potassium metatitanate (K2TiO3) [Imm2]
functional: DFT-PBEsol
remark: doubtful
electron effective mass: 2.56 m_e

Al2 O5 Sr2 [C2/m]
functional: DFT-PBEsol
shear modulus (Hill average): 67.30 GPa
Young's modulus (Hill average): 169.1 GPa
Poisson's ratio (Hill average): 0.256
longitudinal speed of sound in a polycrystal: 6.747 km/s
transverse speed of sound in a polycrystal: 3.863 km/s